Calculated properties

compound & space group & functional & net spin moment [μB per atom] \\
\hline
Mn$_{2}$Gd$_{2}$Cl & P6$_{3}$/mmc, hexagonal & r²SCAN+rVV10 & 0.00 \\
MnHgCsCl$_{5}$ & Imma, orthorhombic & r²SCAN+rVV10 & 0.00 \\
Sr4MnO5 & P-1 & r²SCAN+U & 0.00 \\
Re2SbO6 & C2/c & DFT-r2SCAN & 0.00 \\